bond-breaking step that turns adsorbed SiCl<sub>2</sub>I into adsorbed SiClI plus chlorine adatom on Co/Si-terminated CoSi<sub>2</sub>(110) by RPBE//rev-vdW-DF2 -> activation energy (E<sub>a</sub>) relative to the adsorbed reactant state 0.50 eV
OH-terminated α-cristobalite SiO<sub>2</sub>(101) with 4.9 single Si-OH groups per nm², band of the rock of CH3 bonded to Si (mixed with the antisymmetric Si-C stretch of CH3 bonded to Si; the 2nd highest in wavenumber of 3 such; 2 modes per cell) at the reacting site before the step O-SiMe3* + WF6 → O-WF5* + SiMe3F (earlier: SiMe3(NMe2) binds at O-H and loses NMe2 as HNMe2), A<sub>cell</sub> = 1.6 nm² by DFT-PBEsol (remark: not checked against measurements; rough, from few k-points) -> infrared intensity per cell, sum of the two in-plane polarizations 74 km/mol